Calculations on CsK5P2 (space group P3m1) with PET-OMat-S (machine-learned potential) yield a lowest optical-branch frequency at the BZ center (negative for an imaginary mode) of 46.60 cm⁻¹. With SevenNet-l3i5 (machine-learned potential), we obtain for triclinic RbSeO₄F (space group P1̄, No. 2) a lowest optical-branch frequency at the BZ center (negative for an imaginary mode) of 35.35 cm⁻¹. With MACE-MPA-0+D3(BJ) (machine-learned potential), we obtain for trigonal Ca₃Mg₂Cu₂P₄ (calcium magnesium copper phosphide) (space group P3̄m1, No. 164) a lowest optical-branch frequency at the BZ center (negative for an imaginary mode) of 82.98 cm⁻¹. Calculations on kotulskite (PdTe) (+1.5% shear strain between [1-100] and [0001]) with SevenNet-0 (machine-learned potential) yield a lowest optical-branch frequency at the BZ center (negative for an imaginary mode) of 46.17 cm⁻¹. Calculations on tetragonal BaAgPS₄ (space group I4̄, No. 82) with SevenNet-0 (machine-learned potential) yield a lowest optical-branch frequency at the BZ center (negative for an imaginary mode) of -46.69 cm⁻¹. With WC, we obtain for tetragonal Sr₆CSeCl₆ (space group P4/mmm, No. 123) a lowest optical-branch frequency at the BZ center (negative for an imaginary mode) of -48.51 cm⁻¹. Calculations on Ag2ReF6 (space group P-3m1) with r2SCAN meta-GGA yield a lowest optical-branch frequency at the BZ center (negative for an imaginary mode) of -97.62 cm⁻¹. Calculations on trigonal Co₆NiSn₂Si₂ (cobalt nickel tin silicide) (space group P3m1, No. 156) with SevenNet-l3i5 (machine-learned potential) yield a lowest optical-branch frequency at the BZ center (negative for an imaginary mode) of 58.77 cm⁻¹. Calculations on tetragonal BaIrRhP₂ (barium iridium rhodium phosphide) (space group I4̄m2, No. 119) with DFT (PBEsol) yield a lowest optical-branch frequency at the BZ center (negative for an imaginary mode) of 79.53 cm⁻¹. Calculations on cubic V-Pt compound VPt₇ (space group Fm3̄m, No. 225) with PET-OMat-S (machine-learned potential) yield a lowest optical-branch frequency at the BZ center (negative for an imaginary mode) of 47.40 cm⁻¹. Calculations on hexagonal CsCdCO₃H (space group P6̄m2, No. 187) with DFT (PBEsol) yield a lowest optical-branch frequency at the BZ center (negative for an imaginary mode) of -256.9 cm⁻¹. Calculations on trigonal MgHg₃Se₂Te₂ (space group P3m1, No. 156) with PET-OMat-S (machine-learned potential) yield a lowest optical-branch frequency at the BZ center (negative for an imaginary mode) of 19.04 cm⁻¹.